1. wurtzite CoO(0001) with 5.7 bridging OH per nm² (a model of cobalt's native oxide), reaction Ru(EtCp)2 → C14H17Ru* + H* (by C-H scission; Ru(EtCp)2 = bis(ethylcyclopentadienyl)ruthenium) at a full inhibitor layer of aniline (bound by aniline + OH* → C6H6N* + H2O; 3.6 per nm²), 1.40 nm² cell: rev-vdW-DF2//r²SCAN+rVV10 (remark: not checked against measurements; other bonds change too; this method nearly closes the oxide's gap) reaction energy (from the separated reactants to the adsorbed products) 0.42 eV
2. gas-phase dissociation HfF4(PMe3)⁺ → HfF4⁺ + PMe3: ωB97M-V//ωB97X-D3(BJ) (remark: not checked against measurements) dissociation energy at 0 K 6.42 eV
3. fluorinated wurtzite ZnO(10-10) with 11.9 F/nm², ligand transfer F* + AlCl(CH3)2 → Cl* + AlF(CH3)2, which hands Cl to a top Zn atom (originally bonded to 4 F and 1 O), cell area 1.34 nm²: r²SCAN+rVV10 (remark: this method missed its lab check on barriers; a higher saddle may lie on the way; a lower path may exist; the surface is metastable, as it has a lower form) activation barrier (from the adsorbed state) 0.31 eV, transition-state energy (relative to the separated reactants) -1.73 eV, reverse barrier (from the adsorbed products) 0.88 eV, overall barrier (largest rise from any state to a later one, desorption included) 1.82 eV
4. InGaZnO4 (IGZO) in P2/m, No. 10, phosphorus incorporated on the oxygen sublattice, cation-ordered cell, O site with 3 In + 1 Zn neighbours and average bond length 2.12 Å, M = 1 μB at charge +4, M = 0 μB at charge +3: DD-r²SCAN (remark: it has rearranged away from the named sites; one charge is never the lowest (negative U); an unsure charge correction) mass-weighted displacement ΔQ between the charge states (+4/+3) 7.70 amu^½ Å, largest displacement of an atom between the charge states (+4/+3) 0.87 Å
5. gaseous TeMe(NHMe), name: methyl(methylamido)tellurium: ωB97X-D3(BJ) Hirshfeld charge on the Te atom 0.15 e, Hirshfeld charge on the methyl ligand -0.05 e, Hirshfeld charge on the methylamido ligand -0.10 e
6. Si–C bond scission by water in the low-k SiOCH cluster model SiF3–CH3 under aqueous conditions, 1 further explicit water, in pure water, associative path: PBE0-D3(BJ)/SMD//B3LYP-D4 (remark: this method missed its lab check) Gibbs energy of the reactant complex relative to the separated reactants (25 °C) 21.6 kJ/mol, Gibbs energy of the first transition state relative to the separated reactants (2 Si-O bonds form, 25 °C) 74.7 kJ/mol, Gibbs energy of the intermediate relative to the separated reactants (adduct, 25 °C) 71.8 kJ/mol, Gibbs energy of the second transition state relative to the separated reactants (Si-C breaks and H transfer, 25 °C) 179.6 kJ/mol, Gibbs energy of the product complex relative to the separated reactants (25 °C) -60.0 kJ/mol
7. pair of neutral Be and Xe atoms in vacuum, state: lowest found, energy reference: free atoms: scalar-relativistic LDA (remark: not checked against measurements) interaction energy (1.5 Å apart) 9.936 eV, interaction energy (1.6 Å apart) 7.062 eV, interaction energy (1.8 Å apart) 3.717 eV, interaction energy (2 Å apart) 2.058 eV, interaction energy (2.2 Å apart) 1.160 eV, interaction energy (2.4 Å apart) 0.637 eV
8. Si (silicon), boron-cobalt pair (B_Si–Co_i), charge 0, spin 1, about C3v symmetry, nucleus: Si with 4 Si at 2.35 to 2.37 Å, 4.4 Å from the atom with the most spin, mean of 6 alike: PBEsol on HSE06 geometries (remark: the isotropic part lacks core polarization) isotropic ²⁹Si hyperfine coupling a -3.93 MHz, axial ²⁹Si hyperfine coupling b (A∥ = a + 2b) -1.01 MHz
9. CoSi (cobalt monosilicide) in P2_13, No. 198, phosphorus incorporated on the cobalt sublattice: PBEsol (remark: not checked against measurements; may not be converged with the cell's size) formation energy relative to that of P's most stable site (extreme Co-rich limit, where a native defect costs no energy) 5.93 eV, formation energy relative to that of P's most stable site (extreme Si-rich limit, where a native defect costs no energy) 1.86 eV, formation energy relative to that of P's most stable site (chemical potentials midway between their two extremes) 3.90 eV
10. the reaction CH3C(CH3)(O)N* → CH3C(CH3)N* + O* on Cu(111): optB88-vdW//rev-vdW-DF2 (remark: the same calculation in rev-vdW-DF2 missed its lab check) activation barrier from the adsorbed reactant 0.17 eV
11. D022 Ga3Hf in I4/mmm, No. 139, J ⟂ [1-11] within the (110) surface plane, single crystal, Fuchs-Sondheimer-type diffuse surfaces with p = 0: r²SCAN + a Boltzmann size-effect model (remark: not checked against measurements; its bulk resistivity comes from a calculation that missed its lab check) thin-film resistivity at 295 K (5 nm thick) 20.4 μΩ cm, thin-film resistivity at 295 K (10 nm thick) 16.0 μΩ cm, thin-film resistivity at 295 K (20 nm thick) 13.6 μΩ cm
12. gas-phase dissociative ionization e⁻ + Ir(C5Me5)(CO) → Ir(C5Me5)⁺ + CO + 2 e⁻: B2GP-PLYP-D3(BJ)//ωB97X-D3(BJ) (remark: not checked against measurements; a ground state's spin is unsure) thermochemical threshold energy at 0 K 8.66 eV
13. bare Ru(0001), reaction TiI4 → TiI3* + I*, 1.01 nm² cell, gas at 10 Pa: transition-state theory on optB88-vdW//r²SCAN+rVV10 (remark: r2SCAN+rVV10 missed its lab check on sticking probabilities; a lower path may exist; other bonds change too) log10 of the net rate per site in s⁻¹, ignoring competing reactions (150 °C) 4.0, log10 of the net rate per site in s⁻¹, ignoring competing reactions (250 °C) 4.0, log10 of the net rate per site in s⁻¹, ignoring competing reactions (350 °C) 4.0, log10 of the net rate per site in s⁻¹, ignoring competing reactions (450 °C) 3.9
14. clean Au(111) single-crystal surface, ordered monolayer of the thiol C6HF5S (R-SH → RS* + ½ H2, R = pentafluorophenyl), molecular coverage 3.92 nm⁻², 2 per periodic cell: r²SCAN+rVV10 on rev-vdW-DF2 geometries (remark: not checked against measurements; without the metal adatoms that real thiolates bind; without the herringbone reconstruction) reaction energy per molecule (from the uncoated surface and the gas, negative if favourable) -0.87 eV
15. amorphous indium gallium zinc oxide with an atomic ratio of In:Ga:Zn = 4:1:1, In atom (bonded to 5 O and 1 H; to 6 O without the defect; 2.25 Å from the defect) at an O vacancy holding one H (charge +1; as H on metal; the missing O was bonded to 3 In and 1 Zn; nearest metals In at 2.0 Å, In at 2.2 Å, Zn at 2.3 Å, In at 2.4 Å and Zn at 3.2 Å): r2SCAN (remark: such values missed their lab check, which had only other elements; a learned potential made the glass; the sign means little, as η is near 1) quadrupole coupling C_Q of ¹¹⁵In -248 MHz, field-gradient asymmetry η 0.99
16. gaseous RuCpH⁻, doublet, anion of: (cyclopentadienyl)hydridoruthenium: ωB97X-D3(BJ) (remark: a ground state's spin is unsure) shortest Ru-C distance (center to ligand) 2.131 Å, longest Ru-C distance (center to ligand) 2.280 Å, Ru-H distance (center to ligand) 1.726 Å, Cp-Ru-H angle 139 degrees